crystal; symmetry; functional; polycrystalline transverse sound velocity [km s⁻¹]; Debye temperature from elastic constants [K]
CuYS2; C2/m; DFT-PBEsol; 2.732; 336.1